First-principles data

- C2Cs2N (I4/mmm): DFT (r2SCAN) net magnetization 0.00 μB per atom
- La3NiSb5 (P6_3/mcm): DFT (r2SCAN) net magnetization 0.00 μB per atom
- AuClF (P-1): r²SCAN+rVV10 net magnetization 0.00 μB per atom
- Al5CeRu2 (Immm): DFT-PBE net magnetization 0.00 μB per atom
- Ba3ClInS4 (I4/mcm): r²SCAN+rVV10 net magnetization 0.00 μB per atom
- C2CsPtRb (P-3m1): r²SCAN+rVV10 net magnetization 0.00 μB per atom
- Lu2(CN2)3 (P6/mmm): DFT-PBE net magnetization 0.00 μB per atom
- AgAuS (P2_1/m): r²SCAN+D4 net magnetization 0.00 μB per atom
- AuBi4Cu2La3 (I-42d): DFT-PBE net magnetization 0.00 μB per atom
- FeCl3 (P-62c): r²SCAN+rVV10 net magnetization 0.00 μB per atom
- TlAuI2 (Pnnm): hybrid DFT (HSE06) net magnetization 0.00 μB per atom
- AlAuBeNb5 (Fmmm): DFT (r2SCAN) net magnetization 0.00 μB per atom